DFT results

| Crystal | Symmetry | Case | Theory | Remark | Isotropic ²⁹Si hyperfine coupling a [MHz] | Axial ²⁹Si hyperfine coupling b (A∥ = a + 2b) [MHz] |
|---|---|---|---|---|---|---|
| 4H-SiC | P63mc | Ti-Be pair (Ti_Si–Be_Si), 4H polytype, charge 0, spin 1, on the hexagonal site of Si and the quasi-cubic site of Si, about Cs symmetry, nucleus: Si with 4 C at 1.86 to 1.90 Å, 1.86 Å from the atom with the most spin, mean of 2 alike | PBEsol on HSE06 geometries | the isotropic part lacks core polarization | 8.21 | 0.13 |
| Si-I | - | substitutional Ag dopant, charge +1, spin 1, about Cs symmetry, nucleus: Si with 4 Si at 2.35 to 2.36 Å, 5.84 Å from the atom with the most spin, mean of 4 alike | HSE06 | the ground state is unsure; the isotropic part lacks core polarization | -3.22 | -1.06 |